First-principles data

| Compound | Space group | Method | Remark | CaAl2B2O7–CaGa2B2O7 mixing energy (R-3c endmembers as reference) [meV per atom] |
|---|---|---|---|---|
| CaAlGaB2O7 | R3c | SCAN | doubtful: it includes the strain energy of another functional's geometry | -0.745 |